{"formula": "NbNi14Sb", "sg": "P4/mmm", "xc": "r2SCAN meta-GGA", "ΔH_f [eV/atom]": -0.04}